Simulation summary

La2MnSiO6 (P-1) / SevenNet-l3i5 (machine-learned potential) (remark: not the ground state; without LO-TO splitting) / highest optical phonon frequency at Γ: 713 1/cm
CoWP (Pnma, orthorhombic), +1% equibiaxial strain in (001) / DFT-PBE / unit cell dimension a: 5.844 Å / lattice parameter b: 3.791 Å / lattice constant c: 6.694 Å / crystal density: 12.26 g/cc / average nearest-neighbor distance ⟨d_NN⟩: 2.259 Å / shortest bond length from P to its first coordination sphere: 2.201 Å